1. Ni2TiSi2O8 [C2/m]: r²SCAN+U formation energy from the elements -2.46 eV per atom
2. Si2S3 [R-3]: optB86b-vdW formation energy from the elements -0.58 eV per atom
3. K4Ga2O3(O2)2 [C2]: DFT (r2SCAN) formation energy from the elements -1.54 eV per atom
4. La5CuSb3 [P6_3/mcm]: DFT (PBEsol) formation energy from the elements -0.91 eV per atom